| Compound | System | Functional | Remark | Molecular adsorption energy (negative if bound) [eV] |
|---|---|---|---|---|
| a-SiO2 slab with 4.1 surface OH per nm² | AsH3 adsorbed, 1.45 nm² cell | ωB97M-V//r2SCAN+rVV10 | not checked against measurements; one patch of a glass that a learned potential made; the slab has a lower form | -0.43 |